Formula  Symmetry  Theory  Isochoric thermal pressure coefficient γV at 300 K calculated with PBEsol [MPa/K]
Li3Pd4In4  Pm  PBEsol  4.05
GdScBe2Si2  P-6m2  PBEsol  2.60
orthorhombic BeSiO3  No. 39  PBEsol  0.76
orthorhombic HfIrAl  No. 62  PBEsol  3.46